Calculations on barium cobalt carbide (Ba3CoC4) in C2/m with DFT (r2SCAN) yield a largest sphere-integrated spin magnetic moment of 0.88 μ_B.
With DFT (r2SCAN), we obtain for zirconium niobium oxide (ZrNbO4) in Cmmm a largest sphere-integrated spin magnetic moment of 0.45 μ_B.